First-principles data

SiO2(101) (α-cristobalite, 4.9 single silanols/nm²), reaction O-WF3(OH)2* + H2O → O-WF2(OH)3* + HF (co-reactant's ligand exchange; following O-H* + WF6 → O-WF5* + HF and then O-WF5* + H2O → O-WF4(OH)* + HF and then O-WF4(OH)* + H2O → O-WF3(OH)2* + HF; the grafted W is bonded to one O of the surface), simulation cell of area 1.63 nm² by transition-state theory on HSE06-D3(BJ)//r²SCAN+rVV10 (remark: r2SCAN+rVV10 missed its lab check on barriers; a higher saddle may lie on the way) => log10 of the reaction rate per free site (s⁻¹) from the gas phase at 1 Torr and 100 °C -4.2, log10 of the reaction rate per free site (s⁻¹) from the gas phase at 1 Torr and 200 °C -3.0, log10 of the reaction rate per free site (s⁻¹) from the gas phase at 1 Torr and 300 °C -2.2, log10 of the reaction rate per free site (s⁻¹) from the gas phase at 1 Torr and 400 °C -1.7, decadic logarithm of the unimolecular rate constant (s⁻¹) for reaction of the adsorbed complex at 100 °C -3.6, decadic logarithm of the unimolecular rate constant (s⁻¹) for reaction of the adsorbed complex at 200 °C -0.3
silicon (100)-(2×1) with a single chlorine on each dimer atom, etch step (*Si)2SiCl2 + Br(g) → (*Si)SiBrCl2 + *Si• (Br• breaking the Si-Si back bond; once the site has reacted with 1 Cl2), cell area 1.18 nm² by transition-state theory on HSE06-D3(BJ)//r²SCAN+rVV10 with a CCSD(T) cluster correction (remark: this method missed its lab check on barriers; includes the strain of a crowded layer; semilocal DFT tends to lower or remove radicals' barriers; the path was followed in a higher electronic state; without the halogen atom's spin-orbit coupling) => log10 of the reaction rate per free site (s⁻¹) from the gas at 1 Torr and 25 °C 1.8, log10 of the reaction rate per free site (s⁻¹) from the gas at 1 Torr and 250 °C 2.6, log10 of the reaction rate per free site (s⁻¹) from the gas at 1 Torr and 600 °C 3.1
amorphous Si3N4 with 4.3 NH2 and 4.3 NH per nm², etch step (*N)2Si(OH)2 + H2O(g) → (*N)Si(OH)3 + *NH (H2O breaking the Si-N back bond; once the site has reacted with 1 H2O), at the Si that starts bonded to O at 1.65, O at 1.66, N at 1.74 and N at 1.74 Å, whose 1.74 Å bond breaks, 1.16 nm² cell by transition-state theory on r²SCAN+rVV10 (remark: this method missed its lab check on barriers; its edge-sharing tetrahedra may be unusually reactive; one patch of a glass that a learned potential made; one site of one small amorphous model; the surface is metastable, as it has a lower form) => log10 of the reaction rate per free site in s⁻¹ from the gas phase at 1 Torr and 250 °C -6.1, log10 of the reaction rate per free site in s⁻¹ from the gas phase at 1 Torr and 600 °C -2.9, decadic logarithm of the barrier-crossing rate constant in s⁻¹ from the adsorbed state at 25 °C -13.1, decadic logarithm of the barrier-crossing rate constant in s⁻¹ from the adsorbed state at 250 °C -2.0, decadic logarithm of the barrier-crossing rate constant in s⁻¹ from the adsorbed state at 600 °C 4.0
Ge(111) surface with each topmost Ge atom bonded to one H atom, etch step (*Ge)Ge(OH)3 + H2O(g) → *GeH + Ge(OH)4(g) (H2O breaking the last Ge-Ge back bond; once the site has reacted with 2 H2O), in-plane cell area of 1.25 nm² by transition-state theory on HSE06-D3(BJ)//r²SCAN+rVV10 (remark: r2SCAN+rVV10 missed its lab check on barriers) => log10 of the reaction rate per free site in s⁻¹ from the gas phase at 1 Torr and 25 °C -18.7, log10 of the reaction rate per free site in s⁻¹ from the gas phase at 1 Torr and 250 °C -9.9, log10 of the reaction rate per free site in s⁻¹ from the gas phase at 1 Torr and 600 °C -5.2, decadic logarithm of the barrier-crossing rate constant in s⁻¹ from the adsorbed state at 25 °C -15.1, decadic logarithm of the barrier-crossing rate constant in s⁻¹ from the adsorbed state at 250 °C -3.5, decadic logarithm of the barrier-crossing rate constant in s⁻¹ from the adsorbed state at 600 °C 2.6
hydroxylated rutile SnO2(110) with 4.7 on-top OH and 4.7 bridging OH per square nanometre, reaction O-H* + SnCl2 → O-SnCl* + HCl (first ligand exchange), surface supercell of 1.29 nm² by transition-state theory on rev-vdW-DF2//r²SCAN+rVV10 (remark: r2SCAN+rVV10 missed its lab check on barriers; a lower path may exist; sensitive to the slab's thickness; the products lie above the transition state) => log10 of the reaction rate per free site in s⁻¹ from the gas at 1 Torr and 300 °C 3.3, log10 of the reaction rate per free site in s⁻¹ from the gas at 1 Torr and 400 °C 3.0
H-covered (0001) surface of GaN, reaction SiH2Cl2(g) + H* → SiH2Cl* + HCl(g) (exchange with a surface group; the molecule's Cl atom bonds to the surface group's H atom, and the rest of the molecule stays on the surface) at a surface Ga atom, 3/4 ML H, 1.05 nm² supercell by transition-state theory on rev-vdW-DF2//r²SCAN+rVV10 (remark: not checked against measurements; the products lie above the transition state) => log10 of the reaction rate per free site in s⁻¹ from the gas at 1 Torr and 700 °C 0.2, log10 of the reaction rate per free site in s⁻¹ from the gas at 1 Torr and 900 °C 0.5, log10 of the reaction rate per free site in s⁻¹ from the gas at 1 Torr and 1100 °C 0.8, log10(k/s⁻¹) from an intermediate at 700 °C 7.5, log10(k/s⁻¹) from an intermediate at 900 °C 8.3, log10(k/s⁻¹) from an intermediate at 1100 °C 8.9
hydroxylated monoclinic-phase HfO2(-111) at 2.3 terminal plus 2.3 bridging OH per nm², reaction O-H* + SiH3Cl → O-SiH3* + HCl (first ligand exchange), simulation cell of area 1.31 nm² by transition-state theory on rev-vdW-DF2//r²SCAN+rVV10 (remark: r2SCAN+rVV10 missed its lab check on barriers; a higher saddle may lie on the way; a lower path may exist; other bonds change too) => log10 of the reaction rate per free site (s⁻¹) from the gas phase at 1 Torr and 200 °C 0.4, log10 of the reaction rate per free site (s⁻¹) from the gas phase at 1 Torr and 300 °C 0.7, log10 of the reaction rate per free site (s⁻¹) from the gas phase at 1 Torr and 400 °C 1.0, decadic logarithm of the unimolecular rate constant (s⁻¹) for reaction of the adsorbed complex at 100 °C -2.3, decadic logarithm of the unimolecular rate constant (s⁻¹) for reaction of the adsorbed complex at 200 °C 1.3, decadic logarithm of the unimolecular rate constant (s⁻¹) for reaction of the adsorbed complex at 300 °C 3.7
bilayer-stepped 4H-SiC(0001), otherwise H-saturated, reaction CH3Cl(g) → CH3* + Cl* (dissociative adsorption) at two neighbouring atoms of a step's edge (bare C and bare C), surface supercell of 2.62 nm² by transition-state theory on r²SCAN+rVV10 (remark: this method missed its lab check on barriers; a higher saddle may lie on the way; a spin crossing wasn't calculated) => log10 of the reaction rate per free site in s⁻¹ from the gas at 1 Torr and 1100 °C -1.3, log10 of the reaction rate per free site in s⁻¹ from the gas at 1 Torr and 1350 °C -0.5, log10 of the reaction rate per free site in s⁻¹ from the gas at 1 Torr and 1600 °C 0.0
ZrO2(001) (monoclinic phase, bare surface), etch step CH3Cl(g) → CH3 (on 1 O) + Cl (on 2 Zr) (CH3Cl breaking its C-Cl bond), cell area 1.07 nm² by transition-state theory on HSE06-D3(BJ)//r²SCAN+rVV10 (remark: not checked against measurements; the surface is metastable, as it has a lower form) => log10 of the reaction rate per free site (s⁻¹) from the gas at 1 Torr and 250 °C -8.8, log10 of the reaction rate per free site (s⁻¹) from the gas at 1 Torr and 600 °C -4.3, common logarithm of the elementary-step rate constant in s⁻¹ at 25 °C, referenced to the adsorbed state -19.7, common logarithm of the elementary-step rate constant in s⁻¹ at 250 °C, referenced to the adsorbed state -5.8, common logarithm of the elementary-step rate constant in s⁻¹ at 600 °C, referenced to the adsorbed state 1.7